Calculated properties

Task: estimate the ωB97X-D3(BJ) result for gaseous benzotriazole.
Answer: least positive Hirshfeld charge on one CH group 0.00 e, most positive Hirshfeld charge on one CH group 0.04 e, Hirshfeld charge on each C atom that bears no H 0.03 e, Hirshfeld charge on the NH group 0.13 e, least positive Hirshfeld charge on one N atom that bears no H -0.15 e and most positive Hirshfeld charge on one N atom that bears no H -0.07 e